Calculated properties

ReVSTe₃ [P3m1] (at 4 GPa) was studied in DFT-LDA, where its density of states within about 0.2 eV of the Fermi level equals 0.851 states/eV per atom.

Within DFT-LDA, Ga₂InBSb₄ [P3m1] (remark: doubtful) is found to have a density of states within about 0.2 eV of the Fermi level of 0.119 states/eV per atom.

Within WC, Co₃Fe [Pmmm] is found to have a density of states within about 0.2 eV of the Fermi level of 0.966 states/eV per atom, a mean Fermi velocity of 3.151 10⁵ m/s, a spin polarisation near the Fermi level of -61.22 % and a largest spin moment on one atom of 2.545 μB.

AlRu₂Ti [P4/mmm] was studied in optB86b-vdW, where its density of states within about 0.2 eV of the Fermi level equals 0.615 states/eV per atom and its mean Fermi velocity equals 3.905 10⁵ m/s.

CaF2-type nickel disilicide was studied in DFT (PBE), where its density of states within about 0.2 eV of the Fermi level equals 0.304 states/eV per atom and its mean Fermi velocity equals 6.868 10⁵ m/s.

GaCuBTe₄ [I4̄] (-1% uniaxial strain along [001]) was studied in AM05, where its density of states within about 0.2 eV of the Fermi level equals 0.388 states/eV per atom, its energy relative to the unstrained cell equals 0.411 meV/atom and its uniaxial stress, positive in tension equals -0.367 GPa.

A free-standing 2D crystal of MoTaS₄ (on the lattice of TaMoSe4) was studied in DFT (PBE), where its density of states within about 0.2 eV of the Fermi level equals 0.393 states/eV per atom.

iron palladium (FePd) [R3̄m] was studied in r2SCAN meta-GGA, where its density of states within about 0.2 eV of the Fermi level equals 0.861 states/eV per atom, its mean Fermi velocity equals 3.943 10⁵ m/s, its spin polarisation near the Fermi level equals -68.86 % and its largest spin moment on one atom equals 3.171 μB. In experiments on FePd (CuAuI type, P4/mmm), the ordered moment is 2.85 μB (for Fe).

Within r2SCAN meta-GGA, Lu3Sc5S [P-62m] is found to have a density of states within about 0.2 eV of the Fermi level of 1.066 states/eV per atom.

Within r2SCAN+D3(BJ), Ga₃AsSb₂ [P3m1] is found to have a density of states within about 0.2 eV of the Fermi level of 0.015 states/eV per atom.

WAsI [P6̄m2] was studied in r2SCAN meta-GGA, where its density of states within about 0.2 eV of the Fermi level equals 0.910 states/eV per atom.

Within revPBE, PdPtGeSi [Pmc2₁] (-0.8% uniaxial strain along [001]) is found to have a density of states within about 0.2 eV of the Fermi level of 0.251 states/eV per atom.

Within DFT (PBE), CdSnMg₂Se₄ [P4/mmm] is found to have a density of states within about 0.2 eV of the Fermi level of 0.101 states/eV per atom.

Within optB86b-vdW, NaCl-type tin antimonide (remark: doubtful: the k-mesh, or the interpolation on it, may be too coarse) is found to have a density of states within about 0.2 eV of the Fermi level of 0.478 states/eV per atom and a mean Fermi velocity of 13.01 10⁵ m/s.

CoPt3GeSi3 [Pm] was studied in DFT (PBE), where its density of states within about 0.2 eV of the Fermi level equals 0.305 states/eV per atom.

SnIn [P6₃/mmc] (+0.5% biaxial strain in the (11-20) plane) was studied in DFT (PBEsol) (remark: doubtful), where its density of states within about 0.2 eV of the Fermi level equals 0.545 states/eV per atom and its mean Fermi velocity equals 10.92 10⁵ m/s.